## (011̄2) face of α-AlF₃ after addition of one AlF₃ formula unit, ligand transfer F* + SiCl4 → Cl* + SiFCl3, which hands Cl to the added Al atom (originally bonded to 5 F; already with 1 Cl in place of as many F), periodic surface cell, 1.92 nm² in area
ωB97M-V//r2SCAN+rVV10 results
remark: not checked against measurements
reactant adsorption energy before reaction (negative means binding): -0.62 eV
reaction energy from the separated reactants to the separated products: 0.00 eV
reaction energy before product desorption, relative to the separated reactants: -1.04 eV
reaction energy of the product desorption step: 1.04 eV

## low-cristobalite SiO₂(101) with 4.9 single silanol groups per square nanometre, reaction O-Si(nPr)(OMe)2* + H2O → O-Si(OH)(OMe)2* + C3H8 (co-reactant's ligand exchange; following O-H* + Si(nPr)(OMe)3 → O-Si(nPr)(OMe)2* + MeOH; the grafted Si is bonded to one O of the surface), slab model with a 1.63 nm² lateral cell
RPBE//r2SCAN+rVV10 results
remark: not checked against measurements
reactant adsorption energy (negative if bound): -0.24 eV
reaction energy from separated reactants to separated products: -1.40 eV
reaction energy ΔE, separated reactants → separated products, at the most favorable site found: -1.41 eV
reaction energy ΔE, separated reactants → adsorbed products (before desorption): -0.96 eV
E_des (product): -0.44 eV